First-principles data

amorphous WO3 with 4.1 OH per nm² (a model of tungsten's native oxide), reaction O-H* + Ru(EtCp)(dmpd) → O-Ru(dmpd)* + EtCpH (Ru(EtCp)(dmpd) = (2,4-dimethylpentadienyl)(ethylcyclopentadienyl)ruthenium), 1.46 nm² cell by r2SCAN+rVV10 (remark: one patch of a glass that a learned potential made) → bond distance of the new Ru-O bond in the final state 2.03 Å
GaN(0001) with 3/4 ML OH and 1/4 ML H₂O on the top-layer Ga atoms, reaction O-H* + Ru(EtCp)2 → O-Ru(EtCp)* + EtCpH (Ru(EtCp)2 = bis(ethylcyclopentadienyl)ruthenium), 1.05 nm² cell by r2SCAN+rVV10 (remark: the polar slab has an unscreened field; the slab has a lower form) → bond distance of the new Ru-O bond in the final state 2.21 Å
hydroxylated monoclinic ZrO2(-111), with 4.5 bridging OH per nm², reaction O-H* + Ru(acac)3 → O-Ru(acac)2* + Hacac (Ru(acac)3 = tris(acetylacetonato)ruthenium), 1.33 nm² cell by r2SCAN+rVV10 → bond distance of the new Ru-O bond in the final state 1.88 Å
hydroxylated hexagonal La2O3(0001), with 10.0 OH per nm², reaction Ru(tmm)(CO)3 → Ru(tmm)(CO)2* + CO (Ru(tmm)(CO)3 = tricarbonyl(trimethylenemethane)ruthenium), 1.20 nm² cell by r2SCAN+rVV10 (remark: other bonds change too; the slab has a lower form; the surface has many forms, and lower ones may exist) → bond distance of the new Ru-O bond in the final state 2.17 Å
O-covered TiN(111) (1 ML O in the sites the next N layer would occupy), 1/3 of the O carrying H, reaction Ru(dmbd)(CO)3 → Ru(dmbd)(CO)2* + CO (Ru(dmbd)(CO)3 = tricarbonyl(2,3-dimethylbutadiene)ruthenium), 0.93 nm² cell by r2SCAN+rVV10 → bond distance of the new Ru-O bond in the final state 2.33 Å
a-SiO₂ in the dried state (surface concentration of free OH: 1.4/nm²) with Si sites that are strained and exposed, reaction O-H* + RuCp2 → O-Ru(C5H5)* + CpH (RuCp2 = bis(cyclopentadienyl)ruthenium), 1.45 nm² cell by r2SCAN+rVV10 (remark: one patch of a glass that a learned potential made; the slab has a lower form) → bond distance of the new Ru-O bond in the final state 1.93 Å